Calculated properties

trigonal ScInTe$_{3}$ in P3m1, No. 156 | r2SCAN+D3(BJ) | lattice constant a: 4.334 Å | lattice constant c: 10.65 Å | density: 5.199 g/cm³ | mean distance to the nearest neighbour: 2.804 Å
tetragonal TaVSe$_{5}$ in I4mm, No. 107, 1.5 GPa | PBEsol | lattice constant a: 6.570 Å | lattice constant c: 11.37 Å | density: 4.243 g/cm³ | mean distance to the nearest neighbour: 2.311 Å | shortest distance from Ta to its first shell of neighbours: 2.338 Å | longest distance from Ta to its first shell of neighbours: 2.439 Å
W4S3Se5 in P3m1, +3% biaxial strain in the (0001) plane | PBE+D3(BJ) | lattice constant a: 3.326 Å | lattice constant c: 24.77 Å | density: 8.580 g/cm³ | mean distance to the nearest neighbour: 2.492 Å | shortest distance from W to its first shell of neighbours: 2.438 Å | longest distance from W to its first shell of neighbours: 2.552 Å
trigonal YAl$_{5}$N$_{6}$ in P3m1, No. 156 | PBE | lattice constant a: 3.222 Å | lattice constant c: 15.73 Å | density: 3.614 g/cm³ | mean distance to the nearest neighbour: 1.933 Å | shortest distance from Y to its first shell of neighbours: 2.118 Å | longest distance from Y to its first shell of neighbours: 2.358 Å
orthorhombic Cd$_{2}$MnS$_{3}$ in Imm2, No. 44 | PBEsol | lattice constant a: 4.052 Å | lattice constant b: 12.10 Å | lattice constant c: 5.696 Å | density: 4.472 g/cm³ | mean distance to the nearest neighbour: 2.424 Å | shortest distance from S to its first shell of neighbours: 2.370 Å
orthorhombic Ta$_{5}$WC$_{6}$ in Cmmm, No. 65, [001] axis strained uniaxially by -1.5% | PBE | lattice constant a: 4.463 Å | lattice constant b: 13.42 Å | lattice constant c: 4.390 Å | density: 14.66 g/cm³ | mean distance to the nearest neighbour: 2.195 Å | shortest distance from W to its first shell of neighbours: 2.195 Å
orthorhombic SrTaNb$_{2}$O$_{6}$ in Amm2, No. 38, -3% (100) biaxial strain | LDA | lattice constant a: 2.978 Å | lattice constant b: 11.27 Å | lattice constant c: 7.070 Å | density: 7.703 g/cm³ | mean distance to the nearest neighbour: 2.007 Å | shortest distance from O to its first shell of neighbours: 1.897 Å
monoclinic Rb$_{4}$VSbO$_{5}$ in Cm, No. 8 | PBE+U | lattice constant a: 10.47 Å | lattice constant b: 6.731 Å | lattice constant c: 8.078 Å | β of the conventional cell: 99.40 °